near-interface oxygen vacancy in a-Al2O3/a-In3GaZn2O8, mixed Ga/In/Zn coordination (1/2/1), 1.4 Å inside a-In3GaZn2O8 from interface 2 / DFT-HSE06 (remark: one site in one model; a metastable level; the glass itself may hold the carrier; not converged with the cell's size; this method missed its lab check) / transition level above valence band of amorphous In3GaZn2O8 (+1/0) 1.82 eV / transition level below conduction band of amorphous In3GaZn2O8 (+1/0) 0.44 eV / transition level above valence band of amorphous Al2O3 (+1/0) 2.32 eV / transition level below conduction band of amorphous Al2O3 (+1/0) 3.12 eV